First-principles data

K₂ZnZrSe₄ (potassium zinc zirconium selenide) in F4̄3m, no. 216 by DFT (PBE) -> density 2.557 g/cm³, mean distance to the nearest neighbour 2.976 Å, lattice constant a 11.27 Å, mean distance from the Se site to its 2 nearest neighbours 2.439 Å
AlB₄NSb₄ in R3m, no. 160 by DFT (PBEsol) -> density 5.685 g/cm³, mean distance to the nearest neighbour 2.089 Å, lattice constant a 3.606 Å, lattice constant c 44.47 Å, mean distance from the Sb site to its first shell of neighbours 2.244 Å
ilmenite NaSbO3 in R-3 by DFT (PBE) -> density 4.693 g/cm³, mean distance to the nearest neighbour 2.081 Å, lattice constant a 5.389 Å, lattice constant c 16.27 Å, mean distance from the Na site to its 3 nearest neighbours 2.346 Å; vs experiment: density = 4.95 g/cm³ (brizziite, calculated from X-ray cell), a = 5.301, c = 15.932 Å (brizziite)
Ba4MoWCr2O12 in I4/mmm by DFT-LDA (remark: not the ground state) -> density 7.684 g/cm³, mean distance to the nearest neighbour 2.095 Å, lattice constant a 5.589 Å, lattice constant c 15.57 Å, mean distance from the Ba site to its 12 nearest neighbours 2.783 Å
cubic lanthanum aluminum oxide, (001) biaxial strain, ε = +1.5% by DFT-LDA -> density 6.622 g/cm³, mean distance to the nearest neighbour 2.033 Å, shortest distance from La to its first shell of neighbours 2.656 Å, longest distance from La to its first shell of neighbours 2.689 Å, strain normal to the (001) plane -1.038 %; vs experiment: unstrained LaAlO3 (pseudocubic perovskite, R-3c): density = 6.51 g/cm³ (single crystal, 298 K)
CuC₆ (copper carbide) in P6/mmm, no. 191 by DFT (PBEsol) -> density 3.703 g/cm³, mean distance to the nearest neighbour 1.558 Å, lattice constant a 4.330 Å, lattice constant c 3.746 Å, mean distance from the Cu site to its 12 nearest neighbours 2.371 Å
Ce2YO3 in P-3m1 by DFT (PBEsol) -> density 8.024 g/cm³, mean distance to the nearest neighbour 2.391 Å, lattice constant a 3.419 Å, lattice constant c 8.529 Å, mean distance from the Y site to its 6 nearest neighbours 2.344 Å
PbFCl-type neodymium oxide chloride by DFT (PBEsol) -> density 6.195 g/cm³, mean distance to the nearest neighbour 2.553 Å, lattice constant a 3.957 Å, lattice constant c 6.701 Å, mean distance from the Cl site to its 18 nearest neighbours 3.375 Å; vs experiment: a = 4.018, c = 6.782 Å (PbFCl type)
Co₃Ge₂SiTa₃ in P6̄, no. 174 by DFT (PBEsol) -> density 12.20 g/cm³, mean distance to the nearest neighbour 2.425 Å, lattice constant a 6.197 Å, lattice constant c 3.656 Å, mean distance from the Ta site to its 15 nearest neighbours 2.867 Å
WSe3 in P21/c by DFT (PBE) -> density 5.203 g/cm³, mean distance to the nearest neighbour 2.367 Å, lattice constant a 8.128 Å, lattice constant b 8.797 Å, lattice constant c 8.805 Å, β of the conventional cell 121.4 °
Mg2YPO2 in I4/mmm by DFT (PBEsol) -> density 3.776 g/cm³, mean distance to the nearest neighbour 2.206 Å, lattice constant a 3.924 Å, lattice constant c 11.45 Å, mean distance from the Y site to its 2 nearest neighbours 2.307 Å
LiAl₅S₈ (lithium aluminum sulfide) in F4̄3m, no. 216 by DFT (PBE) -> density 2.584 g/cm³, mean distance to the nearest neighbour 2.338 Å, lattice constant a 10.08 Å, mean distance from the Li site to its 4 nearest neighbours 2.322 Å; vs experiment: Li0.5Al2.5S4 (alloy, spinel, Fd-3m): density = 2.65 g/cm³ (X-ray density)